DFT results

compound  space group  system  method  result
ScGaSi2O7  C2  -  PBE0  calculated smallest direct gap 6.844 eV
intermetallic WCu<sub>5</sub>  P6<sub>3</sub>22  at 12 gigapascals  LAK  DOS near E<sub>F</sub> (about ±0.4 eV) 0.548 states/eV per atom
sodium hafnium chloride (Na<sub>2</sub>Hf<sub>3</sub>Cl<sub>8</sub>)  R3m  +4.5% equibiaxial strain in (11-20)  r2SCAN  conduction-band effective mass 1.11 mₑ
rutile SnO<sub>2</sub>  P4<sub>2</sub>/mnm  ε_[001] = -2%, uniaxial  LDA  strain energy E<sub>s</sub> 4.680 meV per atom; longitudinal stress in uniaxial tension (+) or compression (−) -6.218 GPa